DFT results

CsHoMnCl6 (P312) by r2SCAN+U+rVV10 -> net moment without 4f moments 5 μB per formula unit, magnetisation without 4f moments 0.20 T
neodymium iron silicide (NdFe2Si2) (I4/mmm, tetragonal) by r2SCAN -> net moment without 4f moments 5.09 μB per formula unit, magnetisation without 4f moments 0.72 T, spin polarisation at Fermi level percent without 4f moments 13
erbium cobalt boride (ErCo12B6) (R-3m, rhombohedral) by r2SCAN -> net moment without 4f moments 9.57 μB per formula unit, magnetisation without 4f moments 0.60 T, spin polarisation at Fermi level percent without 4f moments -31
DyNpPo4 (Imm2, orthorhombic) by r2SCAN+rVV10 -> net moment without 4f moments 3.69 μB per formula unit, magnetisation without 4f moments 0.21 T, spin polarisation at Fermi level percent without 4f moments 42
rubidium promethium protactinium sulfide (Rb2Pm2PaS6) (C2/m, monoclinic) by r2SCAN+rVV10 -> net moment without 4f moments 1 μB per formula unit, magnetisation without 4f moments 0.034 T
Nd-Cu-Bi compound Nd5CuBi3 (P63/mcm, hexagonal) by r2SCAN+rVV10 -> net moment without 4f moments 0.93 μB per formula unit, magnetisation without 4f moments 0.042 T, spin polarisation at Fermi level percent without 4f moments 6
praseodymium cobalt iodide (Pr2Co2I) (P63/mmc, hexagonal) by r2SCAN+rVV10 -> net moment without 4f moments 2.58 μB per formula unit, magnetisation without 4f moments 0.24 T, spin polarisation at Fermi level percent without 4f moments -40
DyNi4Cd (F-43m) by r2SCAN -> net moment without 4f moments 0.62 μB per formula unit, magnetisation without 4f moments 0.086 T, spin polarisation at Fermi level percent without 4f moments -27
TbMnB4 (Pbam) by r2SCAN -> net moment without 4f moments 0.00 μB per formula unit
Tb-Mn-Sn compound TbMn6Sn6 (P6/mmm, hexagonal) by r2SCAN -> net moment without 4f moments 20.90 μB per formula unit, magnetisation without 4f moments 0.95 T, spin polarisation at Fermi level percent without 4f moments -34
Dy2V2O7 (Fd-3m) by r2SCAN+U -> net moment without 4f moments 2 μB per formula unit, magnetisation without 4f moments 0.19 T
samarium iridium oxide (Sm6IrO12) (R-3, rhombohedral) by r2SCAN -> net moment without 4f moments 0.00 μB per formula unit
promethium osmium oxide (Pm3Os2O10) (C2/m, monoclinic) by r2SCAN -> net moment without 4f moments 0.00 μB per formula unit
calcium terbium uranium oxide (Ca2TbUO6) (R3, rhombohedral) by r2SCAN+U -> net moment without 4f moments 1 μB per formula unit, magnetisation without 4f moments 0.079 T
ErCu3O2(SeO3)2Cl (Pmmn) by r2SCAN+U -> net moment without 4f moments 3 μB per formula unit, magnetisation without 4f moments 0.17 T
erbium nickel gallium sulfide (Er3NiGaS7) (P63, hexagonal) by r2SCAN -> net moment without 4f moments 0.00 μB per formula unit